Calculated properties

Q: What does HSE06 on r²SCAN geometries give for an added Al atom in a-ZrO₂ (midgap Fermi level) (remark: not checked against measurements; a learned potential made the glass)?
A: The stable charge state q is 3 e.

Task: estimate the HISS result for the •Si≡Si3 defect near the HfSiO₄/Si(001) interface (0.6 Å into the Si from interface 1, the upper (001) face of Si against HfSiO4, total charge 0, reaction: Si• + HF → Si-F + H) (remark: one path at one site in one model; the released atom ends up bonded, not free; not checked against measurements).
Answer: energy of reaction (final minus initial state) 0.76 eV

Q: What does rev-vdW-DF2 give for adsorbed CNH₂ on the silicon-terminated (210) surface of TiSi (indexed with b < c < a) (remark: this method missed its lab check)?
A: The formation energy (gas-phase references: CH₄, NH₃, H₂) is 1.22 eV.

Task: estimate the LAK on r²SCAN geometries result for an In atom (bonded to 6 O; 3.93 Å from the defect) at an O vacancy (charge 0; the missing O was bonded to 1 In, 1 Ga and 2 Zn; nearest metals Ga at 1.5 Å, In at 1.9 Å, Zn at 2.2 Å, Zn at 2.5 Å and In at 3.5 Å) in a-InGaZnO₄ cooled at a rate of 270 × 10¹² K/s (remark: such values missed their lab check, which had only other elements; a learned potential made the glass).
Answer: ¹¹⁵In NMR quadrupolar coupling parameter C_Q 146 MHz